Simulation summary

With PBEsol ΔSCF on r2SCAN+rVV10 geometries, we obtain for an F atom (bonded to S; one of 5 alike) of intact adsorbed SF6 on OH-terminated m-HfO2(-111) (terminal OH: 2.3 nm⁻², bridging OH: 2.3 nm⁻²) (coverage 0.76 × 10¹⁴ cm⁻²) (remark: its lab check passed, but had no case like this; less sure, as electrons probably drifted into a level that the hole pulls down) a F 1s core-level binding energy (CLBE, from the surface's pre-adsorption vacuum level, aligned to one measured peak) of 693.87 eV.
Calculations on an F atom (in F4H3MoN2; bonded to Mo; accepting 2 H bonds from N; one of 3 alike) of the adsorbed product of the step N-MoF5* + N2H4 → N-MoF4(NHNH2)* + HF (earlier: MoF6 binds at N-H and loses F as HF) on β-Si3N4(0001) surface with 6.0 NH2 and 6.0 NH groups per nm² (coverage 0.67 × 10¹⁴ cm⁻²) with HSE06 ΔSCF on r2SCAN+rVV10 geometries (remark: its lab check passed, but had no case like this; the product may have lower forms) yield a F 1s core-level binding energy (CLBE, from the surface's pre-adsorption vacuum level, aligned to one measured peak) of 687.26 eV.
With PBEsol ΔSCF on r2SCAN+rVV10 geometries, we obtain for an F atom (in F5Mo; bonded to Mo, and to Co of the surface; F-Mo 2.04 Å, F-surface Co 2.02 Å; one of 2 alike) of reacted MoF6 (split into F5Mo (on Co) and F (on Co)) on bare Co(0001) surface (coverage 1.19 × 10¹⁴ cm⁻²) (remark: its lab check passed, but had no case like this; other products may be lower) a BE(F 1s) relative to the Fermi edge with single-line experimental calibration of 683.71 eV.
With PBEsol ΔSCF on r2SCAN+rVV10 geometries, we obtain for an F atom (bonded to C, and to Al of the surface) of intact adsorbed CH2F2 on amorphous Al2O3 with 7.2 OH per nm² (coverage 0.90 per nm²) (remark: its lab check passed, but had no case like this; one small patch, and a learned potential made the glass; the surface is metastable, as it has a lower form) a F 1s core-level binding energy (CLBE, from the surface's pre-adsorption vacuum level, aligned to one measured peak) of 693.50 eV.
With PBEsol ΔSCF on r2SCAN+rVV10 geometries, we obtain for an F atom (bonded to Si; one of 2 alike) of intact adsorbed SiF2 on bare RuAl(110) (coverage 1.00 per nm²) (remark: its lab check passed, but had no case like this) a BE(F 1s) relative to the Fermi edge with single-line experimental calibration of 684.94 eV.
With PBEsol ΔSCF on r2SCAN+rVV10 geometries, we obtain for an F atom (in CHF2; bonded to C; one of 2 alike) of reacted CF2 (turned into CHF2 (with H from the slab, on O)) on Si(100)-(2×1) with one OH and one H coadsorbed on each dimer in a non-alternating arrangement along the row (coverage 0.85 × 10¹⁴ cm⁻²) (remark: other products may be lower) a F 1s core-level binding energy (CLBE, from the surface's pre-adsorption vacuum level, aligned to one measured peak) of 691.35 eV.
With r2SCAN ΔSCF on r2SCAN+rVV10 geometries, we obtain for an F atom (bonded to Hf; one of 2 alike) of intact adsorbed HfF4 on bare Cu(111) surface (coverage 1.14 × 10¹⁴ cm⁻²) (remark: its lab check passed, but had no case like this) a BE(F 1s) relative to the Fermi edge with single-line experimental calibration of 684.71 eV.
With PBEsol ΔSCF on HSE06 geometries, we obtain for an added F atom (bonded to 1 Si at 1.63 Å and 1 Hf at 2.33 Å with an angle of 125°; 0.1 Å into the amorphous HfO2 from the interface) at an O vacancy with added F (charge +1; 0.1 Å into the amorphous HfO2 from the interface) in a stack of amorphous HfO2/amorphous SiO2 heterostructure (remark: atoms' shifts narrowly missed their lab check; one small model of the interface) a F 1s core level to amorphous HfO2 VBM energy separation (calibrated to one measured peak) of 686.18 eV.